Calculated properties

Compound; Symmetry; Method; Remark; VAl3–VFe3 mixing energy (I4/mmm endmembers as reference) [meV/atom]
FeAl2V; Fmmm; DFT-r2SCAN; doubtful: the cell and its end members may not have kept one structure; 37.64